Simulation summary

Calculations on the (112) surface of Fe3CoAl4 in P4/mmm with r2SCAN meta-GGA yield a work function Φ of 4.55 eV.
When MoSi2 (I4/mmm) is measured, the work function is 4.5 eV. Calculations on the alpha-MoSi₂ (0 0 1) surface with r2SCAN meta-GGA yield a work function Φ of 4.58 eV.
Calculations on a (0001) slab of yttrium hafnium nitride Y₄Hf₅N₁₀ in R3̄m with DFT (PBEsol) yield a work function Φ of 4.64 eV.
Calculations on the (10-14) surface of HfNbC2 in R-3m with DFT (PBEsol) yield a work function Φ of 3.69 eV.
With r2SCAN meta-GGA, we obtain for the (110) surface of IrCuGa2 in Cmme a work function Φ of 4.79 eV.
With r2SCAN meta-GGA, we obtain for the (010) surface of Mn2Fe7Si3 in P21/m a work function Φ of 4.63 eV.
With r2SCAN meta-GGA, we obtain for the intermetallic Pt₂Zn (1 0 1̄) surface in P2/m a work function Φ of 5.24 eV.
Calculations on the Pt₂SbAs₃ (1 0 1) surface in P2₁ with r2SCAN+rVV10 yield a work function Φ of 4.73 eV.